{"formula": "Sr2MgO2(SO4)", "sg": "Pmma", "xc": "r2SCAN meta-GGA", "magnetic moment [μB/atom]": 0.00}
{"formula": "Cs5NiPt3", "sg": "P-62m, #189", "xc": "r2SCAN meta-GGA", "remark": "the magnetic order is undecided", "magnetic moment [μB/atom]": 0.00}
{"formula": "GaO", "sg": "Pbca", "xc": "r2SCAN meta-GGA", "magnetic moment [μB/atom]": 0.00}
{"formula": "TiGe", "sg": "Cmcm, #63", "xc": "r2SCAN meta-GGA", "magnetic moment [μB/atom]": 0.00}
{"formula": "Pr2Co2Al", "sg": "C2/c, #15", "xc": "r2SCAN meta-GGA", "remark": "4f moments left out", "magnetic moment [μB/atom]": 0.00}
{"formula": "Y3Zr3CoSb2", "sg": "P-62m, #189", "xc": "DFT (PBEsol)", "remark": "the magnetic order is undecided", "magnetic moment [μB/atom]": 0.10}
{"formula": "Ag3SbO3", "sg": "R3c, #161", "xc": "r2SCAN+rVV10", "magnetic moment [μB/atom]": 0.00}
{"formula": "WMoO5", "sg": "Pc, #7", "xc": "r2SCAN+rVV10", "remark": "the magnetic order is undecided", "magnetic moment [μB/atom]": 0.01}
{"formula": "CoNbF6", "sg": "I4/m, #87", "xc": "r2SCAN+U", "magnetic moment [μB/atom]": 0.00}
{"formula": "Tl2Nb2O7", "sg": "Fd-3m, #227", "xc": "r2SCAN meta-GGA", "magnetic moment [μB/atom]": 0.00}
{"formula": "magnesium scandium sulfide", "sg": "P2/m, #10", "xc": "r2SCAN meta-GGA", "magnetic moment [μB/atom]": 0.00}
{"formula": "RhZn3As3", "sg": "P1, #1", "xc": "r2SCAN+rVV10", "magnetic moment [μB/atom]": 0.00}
{"formula": "Bi2FeO5", "sg": "P1", "xc": "r2SCAN+U+rVV10", "magnetic moment [μB/atom]": 0.00}
{"formula": "holmium oxybromide", "sg": "R-3m, #166", "xc": "r2SCAN+rVV10", "remark": "4f moments left out", "magnetic moment [μB/atom]": 0.00}
{"formula": "Cs3SmSb2", "sg": "P-43m, #215", "xc": "r2SCAN+rVV10", "remark": "4f moments left out", "magnetic moment [μB/atom]": 0.00}
{"formula": "GaHf2O4", "sg": "Pmn2_1, #31", "xc": "r2SCAN meta-GGA", "magnetic moment [μB/atom]": 0.00}
{"formula": "Ni9O10", "sg": "P-1, #2", "xc": "r2SCAN+U", "magnetic moment [μB/atom]": 0.00}
{"formula": "NiGa3O3", "sg": "P6_3/m, #176", "xc": "r2SCAN meta-GGA", "magnetic moment [μB/atom]": 0.00}
{"formula": "SiP2N4S", "sg": "P-1, #2", "xc": "r2SCAN+rVV10", "magnetic moment [μB/atom]": 0.00}
{"formula": "Sr2CoSe4", "sg": "Pc, #7", "xc": "r2SCAN meta-GGA", "magnetic moment [μB/atom]": 0.02}
{"formula": "AgP2", "sg": "P21/c", "xc": "r2SCAN meta-GGA", "magnetic moment [μB/atom]": 0.00}
{"formula": "La3ScAs4", "sg": "P6_3/mmc, #194", "xc": "r2SCAN+rVV10", "magnetic moment [μB/atom]": 0.00}
{"formula": "Mg3RhO6", "sg": "Ia-3", "xc": "r2SCAN meta-GGA", "magnetic moment [μB/atom]": 0.00}
{"formula": "TiVMoSe5", "sg": "P21/m", "xc": "r2SCAN+rVV10", "magnetic moment [μB/atom]": 0.00}
{"formula": "Cu2Mo2Te5", "sg": "P-3, #147", "xc": "r2SCAN+rVV10", "magnetic moment [μB/atom]": 0.00}
{"formula": "Co3Ni4H3", "sg": "R-3m, #166", "xc": "r2SCAN meta-GGA", "magnetic moment [μB/atom]": 0.43}
{"formula": "FeMo2O4", "sg": "Ima2, #46", "xc": "r2SCAN meta-GGA", "magnetic moment [μB/atom]": 0.00}
{"formula": "Ni3Mo2N4", "sg": "Pc, #7", "xc": "r2SCAN meta-GGA", "magnetic moment [μB/atom]": 0.00}
{"formula": "Nb3C3Sb", "sg": "P4mm, #99", "xc": "r2SCAN meta-GGA", "magnetic moment [μB/atom]": 0.00}
{"formula": "Rb2(NH2)Cl", "sg": "Pmn2_1, #31", "xc": "r2SCAN+rVV10", "magnetic moment [μB/atom]": 0.00}
{"formula": "ScC3Bi4", "sg": "P4/mmm, #123", "xc": "r2SCAN+rVV10", "magnetic moment [μB/atom]": 0.00}
{"formula": "LuCoC", "sg": "P4/nmm, #129", "xc": "r2SCAN meta-GGA", "magnetic moment [μB/atom]": 0.74}